Calculated properties

HSE predicts that NaAg$_{3}$ZrSe$_{2}$S$_{2}$ (Cmm2, No. 35) has a calculated density of 4.500 g/cc, a nearest-neighbor distance averaged over all atoms of 2.559 angstrom, a unit cell dimension a of 8.753 angstrom, a unit-cell edge length b of 8.908 angstrom, a unit-cell parameter c of 6.246 angstrom and an avg. distance from Se to its 5 NNs of 2.723 angstrom.